Task: estimate the PET-OMat-S (machine-learned potential) result for Mo4AlSe8 (R3m) (remark: doubtful).
Answer: Voigt–Reuss–Hill shear modulus 41.63 GPa, Hill Young's modulus EH 105.3 GPa, ΔE (vs. F-43m phase) 0.17 meV per atom, νH 0.265, longitudinal wave velocity of the polycrystalline aggregate 4.506 km/s and speed of sound (shear waves, polycrystal) 2.549 km/s